Simulation summary

Calculations on CdMnTe₂ (Cm, no. 8) (+1.5% uniaxial strain along [100]) with SevenNet-l3i5 (machine-learned potential) yield a volume of 34.3 Å³ per atom.

Calculations on SiGe (Pmma, no. 51) (+1.2% biaxial strain in the (100) plane) with WC yield a volume of 22.1 Å³ per atom.

With AM05, we obtain for SnGe5Si2 (P3m1) (P3m1 order with 10% unlike pairs) a volume of 23.6 Å³ per atom.

Calculations on CdSnSb2 (P3m1) with PBE+rVV10L yield a volume of 35.6 Å³ per atom.